Simulation summary

[BSE on r2SCAN] trigonal phosphorus oxyfluoride (P-3m1): linear dichroism at the P 1s absorption edge = 1.59 Mb, E_CBM − E_peak for the first P K-edge XANES peak (BSE) = 4.5 eV
[BSE on r2SCAN] monoclinic SiPOF5 (P21/m): linear dichroism at the P 1s absorption edge = 1.81 Mb, E_CBM − E_peak for the first P K-edge XANES peak (BSE) = 6.5 eV
[BSE on r2SCAN] orthorhombic tetrafluorophosphorane (Cmcm): linear dichroism at the P 1s absorption edge = 1.58 Mb, E_CBM − E_peak for the first P K-edge XANES peak (BSE) = 6.4 eV